Simulation summary

isolated Al adatom at the A step of stepped Cu(111) (square microfacet) | r2SCAN+rVV10 | first-neighbor distance to Cu at the foot of the step: 2.45 Å | atoms-in-molecules (Bader) charge at the step foot: 1.08 e | magnitude of the Hirshfeld spin moment at the step's foot: 0.00 μ_B